| Compound | System | Theory | Remark | Result |
|---|---|---|---|---|
| ZnS (wurtzite), Mg content 16.7% of cation sites | stress-free, Zn40Mg8S48 SQS supercell, one configuration, monodomain | LDA | not checked against measurements | C11 126 GPa; C12 63 GPa; C13 51 GPa; C33 146 GPa; C44 27 GPa |
| polar orthorhombic Hf0.5Zr0.5O2 (Pca2₁) with N on 3.12% of anion sites, charge-compensated by vacancies on 1.56% of O sites | (111) layer strained biaxially by 0%, random alloy modelled by a single Hf16Zr16O61N2 SQS, no domain walls, long axis as 1 and polarization direction as 3, fluorite taken as the nonpolar reference | r2SCAN | not checked against measurements | C11 369 GPa; C22 395 GPa; C33 401 GPa; C23 132 GPa; C13 110 GPa; C12 142 GPa |
| Mg-W co-doped wurtzite GaN with 12.5% Mg and 4.17% W on the cation sites | stress-free, Ga40Mg6W2N48 SQS supercell, one configuration, monodomain | PBEsol | not checked against measurements | C11 301 GPa; C12 121 GPa; C13 93 GPa; C33 306 GPa; C44 80 GPa |
| polar Pca2₁ phase of HfO2 with 6.25 cat.% Mg and 6.25 cat.% W | cell and ions relaxed to zero stress, single Hf28Mg2W2O64 SQS cell, single-domain state, 1 along the long axis, 3 along P measured from the fluorite phase | r2SCAN+rVV10 | not checked against measurements | C11 362 GPa; C22 394 GPa; C33 388 GPa; C23 125 GPa; C13 101 GPa; C12 138 GPa |
| GaN (wurtzite), Fe content 4.17% of cation sites | stress-free, Ga46Fe2N48 SQS supercell, one configuration, monodomain | r2SCAN+rVV10 | not checked against measurements | C11 358 GPa; C12 137 GPa; C13 101 GPa; C33 396 GPa; C44 94 GPa |
| ZnS (wurtzite), Ca content 8.33% of cation sites | stress-free, Zn44Ca4S48 SQS supercell, one configuration, monodomain | HSE06 | not checked against measurements | C11 110 GPa; C12 55 GPa; C13 46 GPa; C33 111 GPa; C44 26 GPa |
| Ca-Zr co-doped wurtzite GaN with 16.7% Ca and 16.7% Zr on the cation sites | (0001)-oriented film at +2% biaxial strain, single Ga32Ca8Zr8N48 special quasirandom structure, monodomain | r2SCAN+rVV10 | not checked against measurements | C11 228 GPa; C12 113 GPa; C13 102 GPa; C33 187 GPa; C44 73 GPa |
| wurtzite Zn0.67Mg0.33O doped with Sc (8.33% of cation sites), charge-compensated by cation vacancies (4.17% of cation sites) | stress-free, Zn26Mg16Sc4O48 SQS supercell, one configuration, monodomain | r2SCAN | not checked against measurements | C11 188 GPa; C12 113 GPa; C13 100 GPa; C33 120 GPa; C44 44 GPa |
| polar orthorhombic (Pca21) HfO2 with Ba on 6.25% of the cation sites and compensating vacancies on 3.12% of the O sites | (111) layer strained biaxially by 0%, random alloy modelled by a single Hf30Ba2O62 SQS, no domain walls, long axis as 1 and polarization direction as 3, fluorite taken as the nonpolar reference | r2SCAN | not checked against measurements | C11 338 GPa; C22 337 GPa; C33 352 GPa; C23 110 GPa; C13 96 GPa; C12 119 GPa |
| polar Pca2₁ Hf0.5Zr0.5O2 with cation-site Al and anion-site F fractions of 6.25% and 3.12% respectively | cell and ions relaxed to zero stress, single Hf15Zr15Al2O62F2 SQS cell, single-domain state, 1 along the long axis, 3 along P measured from the fluorite phase | HSE06 | not checked against measurements | C11 298 GPa; C22 395 GPa; C33 393 GPa; C23 131 GPa; C13 81 GPa; C12 116 GPa |
| wurtzite ZnO doped with In (8.33% of cation sites), charge-compensated by cation vacancies (4.17% of cation sites) | stress-free, Zn42In4O48 SQS supercell, one configuration, monodomain | PBEsol | not checked against measurements; the gap is narrow, which makes responses unsure | C11 174 GPa; C12 107 GPa; C13 88 GPa; C33 137 GPa; C44 34 GPa |
| polar Pca2₁ ZrO2 with cation-site V and anion-site N fractions of 6.25% and 3.12% respectively | cell and ions relaxed to zero stress, single Zr30V2O62N2 SQS cell, single-domain state, 1 along the long axis, 3 along P measured from the fluorite phase | r2SCAN+rVV10 | not checked against measurements | C11 313 GPa; C22 366 GPa; C33 366 GPa; C23 121 GPa; C13 93 GPa; C12 119 GPa |
| Ti-substituted Pca2₁ Hf0.25Zr0.75O2, 6.25% of cation sites | cell and ions relaxed to zero stress, single Zr23Hf7Ti2O64 SQS cell, single-domain state, 1 along the long axis, 3 along P measured from the fluorite phase | r2SCAN | not checked against measurements | C11 284 GPa; C22 372 GPa; C33 370 GPa; C23 111 GPa; C13 67 GPa; C12 98 GPa |